Simulation summary

In-Ga-Zn oxide (amorphous, 3:1:1 metal atomic ratio), In atom (bonded to 5 O at 2.09 to 2.17 Å) (the lower in coupling of 2 such), quenched, defect-free, sample ID 8; r2SCAN (remark: such values missed their lab check, which had only other elements; a learned potential made the glass); quadrupole coupling C_Q of ¹¹⁵In 138 MHz; field-gradient asymmetry η 0.60